Q: What does SevenNet-l3i5 (machine-learned potential) give for GeSnO4 (F-43m)?
A: The formation energy per atom is -1.36 eV/atom.

Task: estimate the PET-OMAD-S (machine-learned potential) result for the barium magnesium bromide Ba₂MgBr₆ (P-3m1).
Answer: formation energy per atom -1.99 eV/atom

Q: What does PBE give for Sr3Ti2SnO9 (P4/mmm)?
A: The formation energy per atom is -2.82 eV/atom.

Q: What does PBE give for intermetallic Nd₃Fe₂Ga₂ (Pnma)?
A: The formation energy per atom is -0.21 eV/atom.